Formula  Symmetry  System  expt.  Theory  Remark  Result
In5ScLu4  #123  -  -  LDA (VWN)  -  electronic DOS in a window of about ±0.2 eV centered on the Fermi energy 0.832 states/eV per atom
TaRh  Pmma  -  -  r²SCAN  -  formation energy from the elements -0.49 eV atom⁻¹
AgCo3Fe  #63  -  -  PET-OMat-S (machine-learned potential)  -  average volume per atom 12.4 Å³/atom
RaAs2O6  #162  +0.8% uniaxial strain along [1-100]  -  HSE06+BSE  -  EB of the lowest-lying direct exciton 0.707 eV; index of refraction at 589 nm (excitons included) 1.942
Pb5HgSe6  C2/m  -0.75% biaxial strain in the (001) plane  -  HSE  -  longest Pb–X distance (X = first-shell neighbor) 3.205 Å; out-of-plane strain normal to (001) 0.812 %
Be5Cd2S7  #160  -  -  r²SCAN  -  CBM effective mass 0.55 m₀
Cd2SeTe  #129  -  -  rev-vdW-DF2  -  average volume per atom 25.5 Å³/atom
AlSb  #166  -  -  WC  -  electronic DOS in a window of about ±0.2 eV centered on the Fermi energy 0.533 states/eV per atom; Fermi-surface average of vF 13.12 10⁵ m/s
CsScO2  R-3m  -  -  RPA@r2SCAN  doubtful: it includes the strain energy of another functional's geometry  formation energy from the elements -2.86 eV atom⁻¹
Co6Rh3CuRu4  #6  -  -  GGA-PBEsol  -  ρ 10.94 g/cm3; mean nearest-neighbor separation 2.520 Å; lattice parameter a 4.501 Å; b 2.612 Å; cell parameter along the c axis 14.67 Å; β (conventional cell) 95.96 degrees
SnZnAg2STe3  #8  -  -  LDA  doubtful: it includes the strain energy of another functional's geometry  formation energy from the elements -0.19 eV atom⁻¹
SnCdTlKS4  #23  -  -  OFR2  -  average volume per atom 24.8 Å³/atom
Mn2PbF6  #162  -  -  PET-OMat-S (machine-learned potential)  -  lowest optical-branch frequency at the BZ center (negative for an imaginary mode) 76.25 1/cm
Ni2Ru3Mo  #38  +2% uniaxial strain along [100], other dimensions held  -  r²SCAN  -  electronic DOS in a window of about ±0.2 eV centered on the Fermi energy 1.035 states/eV per atom; strain energy 8.045 meV/atom; uniaxial stress (+ tensile, − compressive) 9.695 GPa
In2Lu  #191  -  -  GGA-PBEsol  -  formation energy from the elements -0.37 eV atom⁻¹
Sn6Cu3Ag2Pd  #156  -  -  GGA-PBEsol  -  optical reflectivity at a wavelength of 589 nm 79.39 %; RI at 589 nm 1.844; extinction coefficient k at 589 nm 5.263; RI at 193 nm 0.792; extinction coefficient k at 193 nm 1.939
Fe3MnHf2  #166  -  -  GGA-PBEsol  -  average volume per atom 13.5 Å³/atom
oxammite (C2H10N2O5)  -  at 8 GPa  -  rVV10  doubtful  hole conductivity effective mass (directional harmonic mean) 2.527 m₀
SnGe5S2Se4  #12  -  -  HSE  -  calculated band gap Eg 0.00 eV
bromoform (CHBr3)  P63  -  -  GLLB-SC  doubtful  hole conductivity effective mass (directional harmonic mean) 4.474 m₀
Rh2NbZr2  #71  -  -  HISS  -  θD from the mean sound velocity 284.9 K
CmCl3  #176  +1.2% shear strain between [11-20] and [1-100]  -  GGA-PBEsol  -  mean nearest-neighbor separation 2.824 Å; smallest first-neighbor distance d_min of curium 2.822 Å; distance from curium to its farthest first-shell neighbor 2.909 Å
C2H6IN  Pbca  -  -  DD-PBE0+SOC  -  calculated minimum direct band gap 4.946 eV
PtK2Br6  #128  +1.5% biaxial strain in the (001) plane  -  HSE06@PBE  -  calculated band gap Eg 2.31 eV
stannite ZnCu2SiS4  #121  -  -  r²SCAN  -  CBM effective mass 0.24 m₀
Kr  #225  -  Kr (solid, Fm-3m): refractive index 1.346 (at 546.1 nm, solid at the triple point)  r2SCAN+rVV10  -  lowest photon energy hν with α ≥ 10 μm⁻¹ 8.651 eV; optical reflectivity at a wavelength of 589 nm 3.642 %; RI at 589 nm 1.472; extinction coefficient k at 589 nm 0.000; RI at 193 nm 1.591; extinction coefficient k at 193 nm 0.000
AgAl3As2Se2  P-4m2  -  -  PET-OMat-S (machine-learned potential)  -  B0 57 GPa
Hg3Mg3Se4Te2  #156  -  -  r²SCAN  doubtful: the gap is so narrow that the bands may be crossed or inverted  calculated minimum direct band gap 0.045 eV
Ru3CuGa4  R-3m  -  -  WC  -  calculated band gap Eg 0.00 eV
AuCuSr4As2  #123  -  -  GGA-PBEsol  -  B0 45 GPa
NiPt3Ge4  #6  -  -  GGA-PBEsol  -  calculated band gap Eg 0.00 eV
AlZnBa2  #44  -2.25% biaxial strain in the (100) plane  -  GGA-PBEsol  doubtful: the k-mesh, or the interpolation on it, may be too coarse  electronic DOS in a window of about ±0.2 eV centered on the Fermi energy 0.797 states/eV per atom; Fermi-surface average of vF 3.568 10⁵ m/s; strain energy 6.582 meV/atom